First-principles data

wurtzite gallium nitride (P6_3mc), potassium incorporated on the gallium sublattice (KGa), charge 0, spin 1, about Cs symmetry, nucleus: N with 3 Ga at 1.94 to 1.96 Å and 1 K at 2.35 Å, with the most spin, mean of 2 alike by HSE06 => spin-up minus spin-down p occupation in the atom's PAW sphere 0.549 electrons